{"compound": "SeO2Cl2", "space_group": "Fdd2", "system": "under 8 GPa", "method": "GLLB-SC", "mean electron effective mass [m_e]": 0.65}
{"compound": "Sc4Li4Te7Se", "space_group": "R3m", "method": "DFT-PBEsol", "formation energy [eV/atom]": -1.2}
{"compound": "TaTi2", "space_group": "Fd-3m", "method": "DFT (LDA)", "net magnetic moment [μB/atom]": 0.0}
{"compound": "Mg2LaAs2", "space_group": "P-3m1", "system": "+1.5% isotropic strain within the (0001) plane", "method": "DFT-PBEsol", "density of states within about 0.2 eV of the Fermi level [states/eV per atom]": 0.402, "energy relative to the unstrained cell [meV/atom]": 3.464, "mean in-plane stress, positive in tension [GPa]": 1.595}
{"compound": "BaPdSb2", "space_group": "Cmcm", "method": "PET-MAD-S 1.6 (machine-learned potential)", "volume [Å³/atom]": 28}
{"compound": "HgSnGePAs", "space_group": "Pm", "method": "PET-MAD-S 1.6 (machine-learned potential)", "volume [Å³/atom]": 25}
{"compound": "In5Ga3Te8", "space_group": "Pm", "system": "+1.5% isotropic strain within the (001) plane", "method": "DFT-PBEsol", "computed band gap [eV]": 0.0}
{"compound": "V6IrCo", "space_group": "I4/mmm", "method": "DFT-r2SCAN", "volume [Å³/atom]": 13}
{"compound": "CsRbNa4As2", "space_group": "Pmm2", "method": "DFT-PBEsol", "remark": "without LO-TO splitting", "highest zone-center phonon frequency [cm-1]": 210}
{"compound": "Zr4N3", "space_group": "R-3m", "method": "PET-MAD-S 1.6 (machine-learned potential)", "formation energy [eV/atom]": -1.7}
{"compound": "B2SbAs", "space_group": "P3m1", "method": "HSEsol", "computed band gap [eV]": 1.1}
{"compound": "MgVF6", "space_group": "P4/mmm", "system": "P4/mmm ordering, 33% unlike pairs", "method": "DFT-PBEsol", "net magnetic moment [μB/atom]": 0.1}